Calculated properties

α-Al2O3 with a fluorinated (0001) facet carrying bridging fluorine at an areal density of 15.3 nm⁻², surface Al atom (bonded to 3 O and 2 F; 1.2 Å below the adsorbate-free surface's top heavy atom) beside reacted SiH2 (turned into FH2Si (with F from the slab, on Al)), adsorbed at an areal density of 0.73/nm²; r2SCAN+rVV10 (remark: other products may be lower); shortest bond length Al-O 1.84 Å; longest bond length Al-O 1.87 Å; bond length Al-F 1.84 Å